{"compound": "Si3O4F4", "space_group": "I-42d", "method": "r2SCAN", "calculated direct band gap [eV]": 7.58}
{"compound": "Pb2ZnF6", "space_group": "R-3", "method": "r2SCAN", "formation energy per atom [eV/atom]": -2.5}
{"compound": "ordered inverse spinel Mg2MnO4", "method": "r2SCAN+U", "calculated density [g/cm³]": 3.88, "energy above the lowest-energy combination of other phases [meV per atom]": -11, "measured": "Mg2MnO4 (Fd-3m): density = 3630 kg/m³"}
{"compound": "Pb2O(O2)", "space_group": "Pcc2", "method": "r2SCAN", "formation energy per atom [eV/atom]": -0.8, "measured": "Pb2O(O2) (P21/c): formation enthalpy = -491.7 kJ/mol (298 K)"}
{"compound": "hexagonal Ge2Sb2Te5", "space_group": "P-3m1", "method": "HSE06", "calculated electronic band gap [eV]": 0.5, "measured": "optical gap = 0.5 eV (hexagonal)"}
{"compound": "LaOsSi3", "space_group": "I4mm", "method": "PBE", "average volume per atom [Å³/atom]": 18}
{"compound": "dolomite-type barium titanium borate", "method": "r2SCAN+U", "calculated density [g/cm³]": 4.16, "energy above the lowest-energy combination of other phases [meV per atom]": -15}
{"compound": "UTaTe8", "space_group": "No. 124", "method": "r2SCAN", "calculated density [g/cm³]": 7.38, "energy above the lowest-energy combination of other phases [meV per atom]": 51, "crystal binding energy relative to isolated atoms [eV/atom]": 3.59, "DOS(E_F) [per eV per atom]": 0.42}
{"compound": "HfNi3B2", "space_group": "No. 191", "method": "r2SCAN", "magnetic moment per atom [μB/atom]": 0.2}
{"compound": "Li6SiS4I2", "space_group": "P21", "method": "r2SCAN", "magnetic moment per atom [μB/atom]": 0.0}
{"compound": "Ca2BiCrO6", "space_group": "No. 36", "method": "r2SCAN+U", "average volume per atom [Å³/atom]": 15}
{"compound": "Li3Ni4Al3O10", "space_group": "No. 6", "method": "r2SCAN+U", "calculated direct band gap [eV]": 1.39}